DFT results

We ran r²SCAN on Pd(BF4)F (P4/n) and found that its elastic constant (C11) is 98.0 GPa, its elastic constant (C12) is -13.2 GPa, its elastic constant (C13) is 5.8 GPa, its elastic constant (C33) is 182 GPa, its elastic constant (C44) is 8.0 GPa and its elastic constant (C66) is 10.1 GPa.
When FeMo2Te4 (P1) is calculated with r2SCAN+rVV10, the elastic constant (C45) is 1.9 GPa, the elastic constant (C46) is -0.2 GPa and the elastic constant (C56) is 0.4 GPa.
We ran r2SCAN+rVV10 on Ba₃Au₄Sb₄ (C2/m) and found that its elastic constant (C46) is 1.1 GPa.
We ran r2SCAN+rVV10 on C₁₄H₁₄Cl₂CuN₂O₂ (P1̄) and found that its elastic constant (C24) is 0.8 GPa, its elastic constant (C25) is -0.6 GPa, its elastic constant (C26) is 0.7 GPa, its elastic constant (C34) is -3.6 GPa, its elastic constant (C35) is -0.3 GPa and its elastic constant (C36) is -0.3 GPa.